Simulation summary

monoclinic Li7 Mn20 O40 (space group Cm), element: Li by r2SCANh → avg. E_bind per Li atom 4.28 eV, average voltage for full Li extraction 4.28 V, relative volume increase over the lattice with all lithium extracted 5.6 %, energy above the convex hull of competing phases for the host emptied of all lithium 137 meV atom⁻¹, calculated bandgap after full lithium extraction 1.60 eV